DFT results

## NdPt2B (10-11) (P6222), half a plane of Nd termination above NdPt
r²SCAN results
mean in-plane tensile surface stress: 1.8 N/m

## cuprostibite (Cu2Sb), (001) face, Sb termination above Cu
r²SCAN results
mean in-plane tensile surface stress: 2.0 N/m